DFT results

c-C5H5(a) + O(a) → c-[CCHCHCHCH](a) + OH(a) on Ru(0001) | optB88-vdW//rev-vdW-DF2 (remark: not checked against measurements) | reaction energy with each species adsorbed separately: 1.09 eV
the reaction CHCHO* → C2H2* + O* on Mo(111) | RPBE//rev-vdW-DF2 (remark: not checked against measurements) | reaction energy with each species adsorbed separately: -0.73 eV
amorphous SiO2 with 4.1×10¹⁴ OH/cm², reaction O-[C8H11O2Si]* + Ru(EtCp)2 → O-Ru(EtCp)* + [C8H11O2Si]EtCp (Ru(EtCp)2 = bis(ethylcyclopentadienyl)ruthenium) at a full inhibitor layer of trimethoxy(phenyl)silane (bound by SiPh(OMe)3 + H* → SiC8H11O2* + CH4O; 2.1 per nm²), cell footprint 1.45 nm² | ωB97M-V//r²SCAN+rVV10 (remark: not checked against measurements; one patch of a glass that a learned potential made; the slab has a lower form) | reaction energy before product desorption, relative to the separated reactants: 2.03 eV
dissociation of adsorbed Ta(CH3)2(NH3)Cl2 to adsorbed Ta(CH3)(NH3)Cl2 and CH3 on N-terminated ε-TaN(10-11) | rev-vdW-DF2 (remark: this method puts whole depositions too far uphill) | reaction energy with each species adsorbed separately: -0.72 eV
reaction of adsorbed SiH4 with adsorbed Br to form adsorbed SiH3 and adsorbed HBr on the Si-terminated (112) surface of MoSi2 in the tetragonal structure | RPBE//rev-vdW-DF2 (remark: not checked against measurements) | reaction energy with each species adsorbed separately: 0.71 eV
the reaction BH2F* → BH2* + F* on Rh(111) | optB88-vdW//rev-vdW-DF2 (remark: not checked against measurements) | reaction energy with each species adsorbed separately: -0.47 eV
Si(100) 2×1 with both atoms of every dimer bearing one H, etch step (*O)(*Si)(*SiH)SiH + F2(g) → (*O)(*Si)SiHF + *SiHF (F2 breaking the Si-Si dimer bond; O inserted in one of its back bonds), simulation cell with a 1.18 nm² cross-section parallel to the surface | HSE06-D3(BJ)//r²SCAN+rVV10 (remark: not checked against measurements) | reaction energy from the separated reactants to the product: -8.19 eV | reaction energy relative to the separated reactants, at the most favorable site found: -8.26 eV
bond scission of adsorbed SiHF3 that gives SiF3* and H* on iridium (211) | RPBE//rev-vdW-DF2 (remark: not checked against measurements) | reaction energy with each species adsorbed separately: -1.65 eV
hydroxylated m-ZrO2(-111) surface (4.5 bridging OH/nm²), reaction [C4H8O]H* + HfCl4 → [C4H8O]HfCl3* + HCl at a full inhibitor layer of butanal (bound by butanal + H* → C4H9O*; 3.0 per nm²), less one molecule per cell,, cell footprint 1.33 nm² | r²SCAN+rVV10 (remark: not checked against measurements) | E(separated products) − E(separated reactants): -0.59 eV
amorphous Si3N4 with 4.3 NH2 and 4.3 NH per nm², reaction [C5H7O2]* + Ru(PhEt)(Et-chd) → [C5H7O2]Ru(PhEt)* + Et-chd (Ru(PhEt)(Et-chd) = (1-ethyl-1,4-cyclohexadiene)(ethylbenzene)ruthenium) at a full inhibitor layer of acetylacetone (enol) (bound by Hacac + NH2* → C5H7O2* + NH3; 3.4 per nm²), 1.16 nm² cell | optB88-vdW//r²SCAN+rVV10 (remark: not checked against measurements; its edge-sharing tetrahedra may be unusually reactive; one patch of a glass that a learned potential made; the slab has a lower form) | E(separated products) − E(separated reactants): 1.97 eV
SiH* + * → H* + Si* on W(110), with * a surface site | RPBE//rev-vdW-DF2 (remark: not checked against measurements) | reaction energy with each species adsorbed separately: -0.27 eV
fluorinated monoclinic HfO2(-111), with 18.3 F per nm², ligand transfer F* + AlCl(CH3)2 → CH3* + AlFCl(CH3), which hands CH3 to a top Hf atom (originally bonded to 5 F and 3 O; already with 2 CH3 in place of as many F), 1.31 nm² cell | RPBE//r²SCAN+rVV10 (remark: not checked against measurements; a surface atom is also pulled from its site; the starting surface has a lower form; the surface is metastable, as it has a lower form) | energy of reaction between the separated reactants and the separated products: -0.23 eV | energy of reaction from the isolated reactants to the adsorbed products, without desorption: -0.94 eV | desorption energy of the volatile product: 0.71 eV
CH3CHC(ads) → CH2CHC(ads) + H(ads) on Al-terminated θ-phase CuAl2(001) | r²SCAN+rVV10//rev-vdW-DF2 (remark: not checked against measurements) | reaction energy with each species adsorbed separately: 0.33 eV
bare TiN(100) surface, reaction MoO2Br2 → MoO2Br* + Br*, cell footprint 1.16 nm² | RPBE//r²SCAN+rVV10 (remark: not checked against measurements) | reaction energy before product desorption, relative to the separated reactants: -2.04 eV
the reaction Si3H8* + Cl* → SiH3SiH2SiH2* + HCl* on Si-terminated PtSi(011) (axes b < a < c) | rev-vdW-DF2 (remark: not checked against measurements) | reaction energy with each species adsorbed separately: 0.57 eV
the reaction HF* → F* + H* on Si-terminated C54-TiSi2(111) | r²SCAN+rVV10//rev-vdW-DF2 (remark: not checked against measurements) | reaction energy with each species adsorbed separately: -1.26 eV
hydroxyl-terminated α-Al2O3(0001), 15.3 bridging OH per nm², reaction O-H* + O-SiHCl2* → (O)2SiHCl* + HCl (later ligand exchange; following O-H* + SiHCl3 → O-SiHCl2* + HCl; the grafted Si is bonded to one O of the surface), cell cross-section 1.37 nm² parallel to the surface | RPBE//r²SCAN+rVV10 (remark: not checked against measurements) | E_rxn to fully separated products: 0.14 eV | reaction energy to the adsorbed products, before desorption: 0.26 eV | desorption energy of the gas-phase product: -0.11 eV
model native oxide of Cu: Cu2O(100), bridging OH coverage 5.6 per nm², reaction O-H* + Ru(C6H6)(chd) → O-Ru(chd)(C6H6·H)* (Ru(C6H6)(chd) = (benzene)(1,3-cyclohexadiene)ruthenium), cell footprint 1.43 nm² | optB88-vdW//r²SCAN+rVV10 (remark: not checked against measurements) | reaction energy before product desorption, relative to the separated reactants: 0.14 eV
reaction Ti(C2H5)CpCl2* → Ti(C2H4)CpCl2* + H* on Al-terminated Al3Ti(110) | RPBE//rev-vdW-DF2 (remark: this method puts whole depositions too far uphill; a bond is so stretched that an adsorbate may be little more than its pieces) | reaction energy with each species adsorbed separately: 0.65 eV
AlN(0001), with NH2 on three in four of the top Al atoms and NH3 on the rest, reaction N-H* + MoCp2H2 → N-MoH2(C5H5)* + CpH (MoCp2H2 = bis(cyclopentadienyl)dihydridomolybdenum), 1.00 nm² cell | r²SCAN+rVV10 (remark: not checked against measurements; other bonds change too; the polar slab has an unscreened field) | E(separated products) − E(separated reactants): 1.02 eV
reaction chain-C6* → CCCCC* + C* on Al-terminated γ-TiAl(110), chain-C6: a chain of bare carbon atoms | optB88-vdW//rev-vdW-DF2 (remark: not checked against measurements) | reaction energy with each species adsorbed separately: -0.24 eV
SiICH2CHCH2* → CH2CHCH2* + SiI* on Ni/Si-terminated NiSi(111) | r²SCAN+rVV10//rev-vdW-DF2 (remark: not checked against measurements; the surface itself rearranges) | reaction energy with each species adsorbed separately: -0.90 eV